First-principles data

## La₂MgHfO₆ in R3̄
HSE06 results
computed smallest direct gap: 6.37 eV
D_calc: 7.34 g/cm3
energy above the convex hull of competing phases: 36 meV per atom

## ZnO, point defect C_{O}
r2SCAN, against HSE06's band edges results
defect donor level below the conduction band edge: 1.18 eV
acceptor ionization energy: 2.21 eV
deepest defect level measured from the nearest band edge: 1.18 eV

## D03 Fe₃Ga in Fm3̄m, (110)-oriented surface
r2SCAN results
γ_surf: 1.9 J m⁻²

## Hg2InBi5 in Cm, (31-1) surface
r2SCAN+rVV10 results
remark: perhaps lowered by a distortion
γ_surf: 0.4 J m⁻²